Simulation summary

PtSeTe (space group P-3m1), -2.25% uniaxial strain along [1-100] by vdW-DF-cx => density of states N(E) averaged over approximately EF ± 0.2 eV 0.412 states/eV per atom
layered LiRhO2 (space group R-3m) by DFT (PBEsol) => formation energy from the elements -1.3 eV/atom
NbCo4Ag (space group #216) by vdW-DF => calculated energy gap 0.0 eV
BaMg4GeSi2 (space group #123) by HISS+SOC => calculated energy gap 0.0 eV